| Compound | Symmetry | Case | Method | Remark | Result |
|---|---|---|---|---|---|
| Cu₆AgPt | P4/mmm, tetragonal | Li_Ag center, site fraction 1/4 | r2SCAN meta-GGA | - | DOS within ~0.4 eV of E_F 0.275 states/eV per atom |
| RhTa₂Ti₈ | P-1, triclinic | - | GGA-PBEsol | - | DOS within ~0.4 eV of E_F 1.387 states/eV per atom |
| Ba3Pb5 | Cmcm | As substituting for Pb (11-fold site), 1 in 20 | GGA-PBEsol | - | DOS within ~0.4 eV of E_F 0.482 states/eV per atom |
| ordered HfTa₀.₅Nb₁.₅C₃ | P-3m1, trigonal | neutral V_Hf center, 36 atoms per supercell | r2SCAN meta-GGA | - | DOS within ~0.4 eV of E_F 0.256 states/eV per atom |
| Ni₂B | I4/mcm, tetragonal | In_B center, site fraction 1/8 | r2SCAN meta-GGA | - | DOS within ~0.4 eV of E_F 0.686 states/eV per atom |
| TiSnS2Se2 | Cm | neutral Sn vacancy (next to 4 S and 2 Se), 36-atom cell | r2SCAN meta-GGA | - | DOS within ~0.4 eV of E_F 0.172 states/eV per atom |
| NbPt7 | Fmmm | - | r2SCAN meta-GGA | - | DOS within ~0.4 eV of E_F 0.851 states/eV per atom |
| ordered SrRhGe₀.₅Si₀.₅ | P4mm, tetragonal | - | HISS | - | DOS within ~0.4 eV of E_F 0.400 states/eV per atom |
| A15 AuTa₃ | - | - | GGA-PBEsol | - | DOS within ~0.4 eV of E_F 1.110 states/eV per atom |
| MoZrHfN₃ | P-6m2, hexagonal | neutral V_N center (next to 3 Hf and 3 Zr), 48 atoms per supercell | r2SCAN+SOC | - | DOS within ~0.4 eV of E_F 0.509 states/eV per atom |
| Pb6Se5 | C2/m | Bi substituting for Pb (site 2 of 2), 1 in 18 | HSEsol | - | DOS within ~0.4 eV of E_F 0.201 states/eV per atom |
| SnFe₂Sr₃O₉ | P-3, trigonal | - | HSE06 hybrid DFT | - | DOS within ~0.4 eV of E_F 0.053 states/eV per atom; spin polarisation of the electronic states near the Fermi level 94.12 %; maximum local spin moment 3.643 μB |
| MoNb₂TaC₂ | P3m1, trigonal | N_C center (next to 6 Nb), site fraction 1/8 | HSE06 hybrid DFT | - | DOS within ~0.4 eV of E_F 0.306 states/eV per atom |
| Pt₅Rh₆Ta | Cmmm, orthorhombic | neutral V_Rh center (next to 7 Pt, 4 Rh and 1 Ta), 36 atoms per supercell | HSE06 hybrid DFT | - | DOS within ~0.4 eV of E_F 0.743 states/eV per atom |
| WCoPt2 | I4/mmm | - | N12 | - | DOS within ~0.4 eV of E_F 1.129 states/eV per atom; spin polarisation of the electronic states near the Fermi level -17.12 %; maximum local spin moment 0.346 μB |
| IrPtBaGe₂ | I-4m2, tetragonal | neutral Irᵢ center, 25 atoms per supercell | r2SCAN meta-GGA | - | DOS within ~0.4 eV of E_F 0.334 states/eV per atom |
| ordered SrPtAl₀.₅Ga₁.₅Si | C2, monoclinic | - | SG4 | - | DOS within ~0.4 eV of E_F 0.390 states/eV per atom; mixing energy relative to SrPtAl₂Si and SrPtGa₂Si in the I4mm structure 3.232 meV/atom |
| AlB2P3 | P3m1 | Se substituting for P (site 4 of 6), 1 in 18 | GGA-PBEsol | - | DOS within ~0.4 eV of E_F 0.197 states/eV per atom |
| Cu₂Rh | P-3m1, trigonal | Fe_Rh center, site fraction 1/9 | HSE06 hybrid DFT | - | DOS within ~0.4 eV of E_F 0.414 states/eV per atom; maximum local spin moment 3.468 μB |
| HfTiN2 | P63/mmc | neutral N interstitial, 32-atom cell | LAK | - | DOS within ~0.4 eV of E_F 0.148 states/eV per atom |
| GaFe₂Ti | Fm-3m, cubic | neutral V_Fe center, 32 atoms per supercell | r2SCAN+rVV10 | doubtful | DOS within ~0.4 eV of E_F 0.850 states/eV per atom; spin polarisation of the electronic states near the Fermi level -40.53 %; total spin magnetic moment of the cell 27.21 μB; maximum local spin moment 2.656 μB |
| Sc₅CSe₄ | I4/m, tetragonal | neutral Scᵢ center, 30 atoms per supercell | HSE12s | - | DOS within ~0.4 eV of E_F 0.385 states/eV per atom |
| TiNbGa6 | P4/mmm | neutral Ti-on-Ga antisite (next to 8 Ga and 4 Ti), 32-atom cell | TM | - | DOS within ~0.4 eV of E_F 0.323 states/eV per atom |
| Cu₅Pd₅B₂ | F-43m, cubic | O_B center, site fraction 1/4 | HSE06 hybrid DFT | - | DOS within ~0.4 eV of E_F 0.233 states/eV per atom |